Simulation summary

SevenNet-l3i5 (machine-learned potential) predicts that AuBr$_4$Cl$_2$CuRb$_2$ [I4/mmm] has an energy of formation of -1.0 eV/atom.